[r2SCAN+rVV10] a free-standing (100) film of 8 cation layers cut from tetragonal (P42/nmc) Hf0.5Zr0.5O2, indexed on a 3.6 × 3.6 × 5.2 Å cell, Hf and Zr in alternate planes, with 3 HCl taken up on each face per 37 Å² cell (remark: not checked against measurements; some molecules are loosely bound and turn easily; sensitive to the arrangement of H; the k-mesh can miss a band edge): ionisation potential averaged over the two faces = 7.84 eV, depth of the conduction band minimum below the vacuum level, averaged over both faces = 3.76 eV, computed energy band gap (counting any surface states) = 4.09 eV